DFT results

Within r2SCAN+rVV10, an F atom (bonded to C; F-C 1.31 Å; one of 4 alike) of intact adsorbed hexafluorobutadiene on fluorinated monoclinic HfO₂(-111) with a surface F density of 18.3 × 10¹⁴ cm⁻² (coverage 0.76 per nm²) (remark: the surface is metastable, as it has a lower form) is found to have a vertical offset Δz from the highest non-H atom of the pre-adsorption surface of 1.5 Å.
Within r2SCAN+rVV10, the reaction O-Sb(NMe2)2* + H2O → O-Sb(NMe2)(OH)* + HNMe2 (co-reactant's ligand exchange; following O-H* + Sb(NMe2)3 → O-Sb(NMe2)2* + HNMe2; the grafted Sb is bonded to one O of the surface) on low-cristobalite SiO₂(101) with 4.9 single silanol groups per square nanometre (1.63 nm² cell) (remark: the saddle covers only a later part of the step) is found to have a lower bound on the TS imaginary frequency of 146 cm-1.
Within r2SCAN on HSE06 geometries, a La substitutional on Al adjacent to a Zn substitutional on Al (LaAl–ZnAl) in alpha-alumina [R-3c] (charge 0, spin 1/2, about C1 symmetry, nucleus: Al with 6 O at 1.80 to 1.98 Å, 1.97 Å from the atom with the most spin) (remark: the isotropic part lacks core polarization) is found to have a ²⁷Al isotropic hyperfine coupling constant of -12.9 MHz and a ²⁷Al anisotropic hyperfine constant b (A∥ = a + 2b) of 0.62 MHz.